{"compound": "monoclinic Mg3Y2Lu2Co2", "space_group": "Pm", "method": "HISS", "D(E) averaged from about 0.4 eV below to about 0.4 eV above EF [states/eV per atom]": 0.554}
{"compound": "Ba3Cu6SiGe2", "space_group": "C2/m", "system": "C2/m order with 56% unlike pairs", "method": "HSEsol", "D(E) averaged from about 0.4 eV below to about 0.4 eV above EF [states/eV per atom]": 0.328}
{"compound": "orthorhombic RuCo2IrRh2Al6", "space_group": "Pmm2", "system": "Pmm2 order with 50% unlike pairs", "method": "HSEsol", "D(E) averaged from about 0.4 eV below to about 0.4 eV above EF [states/eV per atom]": 0.133}
{"compound": "monoclinic ordered ZrIrSi0.75Ge0.25", "space_group": "Pm", "method": "TM", "D(E) averaged from about 0.4 eV below to about 0.4 eV above EF [states/eV per atom]": 0.535}
{"compound": "Sb6SeS5", "space_group": "P1", "system": "at 0.5 GPa", "method": "r2SCAN+D3(BJ)", "D(E) averaged from about 0.4 eV below to about 0.4 eV above EF [states/eV per atom]": 0.104}
{"compound": "ScNb2O6", "space_group": "P21", "system": "+2% uniaxial strain along [100], other dimensions held", "method": "DFT (PBEsol)", "D(E) averaged from about 0.4 eV below to about 0.4 eV above EF [states/eV per atom]": 0.406, "strain energy Es [meV atom⁻¹]": 3.913, "σ (uniaxial, tension positive) [GPa]": 5.813}
{"compound": "monoclinic ordered Ti5Ta0.5Nb0.5", "space_group": "C2/m", "system": "+3.6% biaxial strain in the (001) plane, other dimensions held", "method": "HSE12s", "D(E) averaged from about 0.4 eV below to about 0.4 eV above EF [states/eV per atom]": 1.168}
{"compound": "cubic Cu3IrIn8", "space_group": "Pm-3m", "system": "at 1.5 GPa", "method": "r2SCAN meta-GGA", "remark": "doubtful", "D(E) averaged from about 0.4 eV below to about 0.4 eV above EF [states/eV per atom]": 0.395}